Simulation summary

According to r2SCAN ΔSCF on r2SCAN+rVV10 geometries, a surface Co atom (bonded to 9 Co, and to B of the adsorbate; level with the adsorbate-free surface's top heavy atom) beside the adsorbed product of the step BH3 → BH2* + H* on bare Co(0001) surface (coverage 1.19 per nm²) (remark: its lab check passed, but had no case like this; the product may have lower forms; about the mean of a spin-split line) has a binding energy offset of the cobalt 2p3/2 photoemission peak from the substrate's own peak of -0.04 eV, a Co 2p3/2 XPS shift due to initial-state effects, measured from the substrate's own peak of -0.07 eV and a core-hole screening contribution to the Co 2p3/2 BE shift relative to the substrate signal of 0.03 eV.